Computed values

With r²SCAN, we obtain for an O vacancy with added N near the interface of amorphous HfO2 on amorphous SiO2 (2.7 Å into the amorphous HfO2 from interface 1) (remark: one site in one model; includes a wider rearrangement of the stack; a lower structure may be missing; the defect moves or rebonds away from this site; not checked against measurements) a dissociation energy for release of a free N atom, defect charge q = +2 in both initial and final states of 1.47 eV.